Y3Ni13B2 in P6/mmm; r²SCAN (remark: the magnetic order is undecided); maximum atomic magnetic moment μ_max: 0.49 Bohr magnetons; saturation magnetic polarisation J_s: 0.00 T; absolute value of the spin polarization at E_F: 0.0 %; ferromagnetic stabilization energy relative to the lowest competing magnetic order: -2 meV per magnetic atom; vs measured: Y3Ni13B2 (phase not stated): saturation moment per atom 0.0139 μB (5 K, in 5 T, weak ferromagnetism)
orthorhombic Ac₂S₃ in Pnma; r2SCAN+rVV10; average volume per atom: 27.6 A^3/atom
PtRhO4 in I41md; r²SCAN; average volume per atom: 10.6 A^3/atom
cubic ScNi₄Sb in F4̄3m; r²SCAN; density ρ: 8.29 g/cm^3; E_coh per atom: 4.54 eV/atom; Fermi-level density of states: 0.991 per eV per atom
cubic RbPaSe₃ in Pm3̄m; r²SCAN; formation energy per atom: -1.62 eV/atom
hexagonal Au₂InBi₂ in P6₃mc, without spin polarization; r²SCAN; bulk modulus: 75 GPa
tetragonal K₂NaIF₂ in P4/mmm; r²SCAN; density ρ: 3.18 g/cm^3; formation energy with respect to competing phases: 23 meV/atom
Li5ZrN3 in Imm2; r²SCAN; calculated band gap E_g: 3.12 eV